TiW in Fd-3m, on the lattice of VW by r2SCAN → ⟨dNN⟩ 2.665 Å, average of the 8 shortest interatomic distances from the Ti site 2.665 Å
Na2CaSnSTe3 in Cm, +3% biaxial strain in the (100) plane, other dimensions held by r2SCAN → ⟨dNN⟩ 2.703 Å, minimum first-shell distance around S 2.452 Å, d_max from S to its first coordination shell 2.821 Å
ZnTe (zinc telluride), +1.5% uniaxial strain along [111], other dimensions held by r2SCAN → ⟨dNN⟩ 2.657 Å, minimum first-shell distance around Te 2.657 Å, d_max from Te to its first coordination shell 2.671 Å
MoN2 (molybdenum dinitride) in P-6m2, -3% biaxial strain in the (0001) plane, other dimensions held by r2SCAN → ⟨dNN⟩ 1.602 Å, minimum first-shell distance around Mo 2.055 Å, d_max from Mo to its first coordination shell 2.055 Å
CdMg3S2Te2 in Pm, +1.5% biaxial strain in the (001) plane, other dimensions held by r2SCAN → ⟨dNN⟩ 2.567 Å, minimum first-shell distance around Te 2.747 Å, d_max from Te to its first coordination shell 2.822 Å
CaFe2Si2 in I4/mmm, +2% uniaxial strain along [100], other dimensions held by r2SCAN → ⟨dNN⟩ 2.503 Å, minimum first-shell distance around Fe 2.373 Å, d_max from Fe to its first coordination shell 2.394 Å
rock-salt InSe in Fm-3m, +2.25% biaxial strain in the (001) plane, other dimensions held by r2SCAN → ⟨dNN⟩ 2.931 Å, minimum first-shell distance around Se 2.931 Å, d_max from Se to its first coordination shell 2.997 Å
RuIr in P4/nmm, on the lattice of RuNi by r2SCAN → ⟨dNN⟩ 2.541 Å, average of the 12 shortest interatomic distances from the Ir site 2.588 Å
Mg3SnS4 in P4/mmm, +1.8% shear strain between [100] and [001] by r2SCAN → ⟨dNN⟩ 2.589 Å, minimum first-shell distance around S 2.530 Å, d_max from S to its first coordination shell 2.814 Å
CaC2N2Se2 in C2/c, +3.6% uniaxial strain along [010], other dimensions held by HSE06 → ⟨dNN⟩ 1.547 Å, minimum first-shell distance around N 1.172 Å, d_max from N to its first coordination shell 1.172 Å
Ni2Te in Cmcm, +1.5% biaxial strain in the (010) plane, other dimensions held by r2SCAN+rVV10 → ⟨dNN⟩ 2.460 Å, minimum first-shell distance around Te 2.460 Å, d_max from Te to its first coordination shell 2.481 Å
1T-tin(IV) selenide, +2% uniaxial strain along [0001], other dimensions held by r2SCAN+D3(BJ) → ⟨dNN⟩ 2.714 Å, minimum first-shell distance around Sn 2.714 Å, d_max from Sn to its first coordination shell 2.714 Å
Ta2V in I4/mmm, on the lattice of Ta2Nb by PBEsol → ⟨dNN⟩ 2.800 Å, average of the 8 shortest interatomic distances from the V site 2.800 Å
Ge3As4 in P-43m, on the lattice of Sn3As4 by r2SCAN → ⟨dNN⟩ 2.589 Å, average of the 4 shortest interatomic distances from the Ge site 2.589 Å
Al3PSb2 in Pmm2, on the lattice of Ga3PSb2 by r2SCAN → ⟨dNN⟩ 2.496 Å, average of the 4 shortest interatomic distances from the Al site 2.561 Å
NaCuGaBO4 in I-4, on the lattice of CuAgGaBO4 by r2SCAN → ⟨dNN⟩ 1.727 Å, average of the 4 shortest interatomic distances from the Na site 2.324 Å
Ru5Cu in P-62m, on the lattice of Ru5Pt by r2SCAN → ⟨dNN⟩ 2.645 Å, average of the 12 shortest interatomic distances from the Cu site 2.675 Å
YCo2SiAs in I4mm, on the lattice of YCo2SiP by r2SCAN → ⟨dNN⟩ 2.381 Å, average of the 5 shortest interatomic distances from the As site 2.312 Å
RbAgSe in P4/nmm, on the lattice of RbNaSe by HSE06 → ⟨dNN⟩ 3.087 Å, average of the 4 shortest interatomic distances from the Ag site 2.858 Å
Ga2NAs in P-4m2, +4.5% shear strain between [110] and [001] by r2SCAN → ⟨dNN⟩ 2.155 Å, minimum first-shell distance around Ga 2.019 Å, d_max from Ga to its first coordination shell 2.379 Å
β-tellurium(VI) oxide, +3% uniaxial strain along [0001], other dimensions held by r2SCAN → ⟨dNN⟩ 1.926 Å, minimum first-shell distance around Te 1.926 Å, d_max from Te to its first coordination shell 1.926 Å
HfSiO4 (hafnium orthosilicate) in I4_1/amd, +2% biaxial strain in the (100) plane, other dimensions held by r2SCAN → ⟨dNN⟩ 1.721 Å, minimum first-shell distance around Si 1.639 Å, d_max from Si to its first coordination shell 1.641 Å
TaIrCoNi in I-4m2, on the lattice of TaIrPtNi by r2SCAN → ⟨dNN⟩ 2.714 Å, average of the 12 shortest interatomic distances from the Co site 2.726 Å
Co2Al2Si in P-3m1, +2% uniaxial strain along [0001], other dimensions held by r2SCAN → ⟨dNN⟩ 2.385 Å, minimum first-shell distance around Al 2.462 Å, d_max from Al to its first coordination shell 2.849 Å